DFT results

L1₁-ordered PtCu(11-20) slab, 6.8-Å-thick slab | MACE-MPA-0 (machine-learned potential) | γ_surf: 1.85 J/m^2